According to ωB97M-V/SMD//B3LYP-D4, the intermediate in the aqueous cleavage of the Si-H bond of Si(SiH3)2F-H (a cluster model of silicon) by acid hydrolysis with H3O⁺ (3 further explicit waters, etchant at 1 mol/L, associative path; at this point: adduct) has a bond order (Wiberg) of the Si–H linkage to the departing fragment of 0.93, a q$_{IAO}$(central Si) of 0.69 e, an IAO partial charge of the leaving hydrogen atom of -0.13 e and a Si–O Wiberg index for the newly created bond of 0.20.
At the ωB97M-V/SMD//B3LYP-D4 level, the first transition state in the aqueous cleavage of the Si-H bond of Si(GeH3)3-H (a cluster model of SiGe) by OH⁻ with N(CH3)4⁺ (3 further explicit waters, etchant at 1 mol/L, its parts already together, associative path; at this point: Si-O forms) shows a bond order (Wiberg) of the Si–H linkage to the departing fragment of 0.94, a q$_{IAO}$(central Si) of 0.26 e, an IAO partial charge of the leaving hydrogen atom of -0.12 e and a Wiberg bond index (WBI) for the incipient Si–O bond of 0.13.
At the ωB97M-V/SMD//B3LYP-D4 level, the intermediate in the aqueous oxidation of the Si-H bond of SiH2(SiH3)-H (a cluster model of silicon) by H2O2 with NH3 (3 further explicit waters, etchant at 1 mol/L, its parts already together, multistep oxidation; at this point: adduct) shows a bond order (Wiberg) of the Si–H linkage to the departing fragment of 0.90, a q$_{IAO}$(central Si) of 0.51 e, an IAO partial charge of the leaving hydrogen atom of -0.18 e and a Si–O Wiberg index for the newly created bond of 0.29.
At the ωB97M-V/SMD//B3LYP-D4 level, the second transition state in the aqueous oxidation of the Si-H bond of Si(OSiH3)2(SiH3)-H (a cluster model of silicon's native oxide) by H2SO5 (3 further explicit waters, etchant at 1 mol/L, its parts already together, multistep oxidation; at this point: H-O forms, Si-H breaks, O-O breaks and 3 H transfers) shows a bond order (Wiberg) of the Si–H linkage to the departing fragment of 0.60, a q$_{IAO}$(central Si) of 1.26 e and an IAO partial charge of the leaving hydrogen atom of -0.21 e.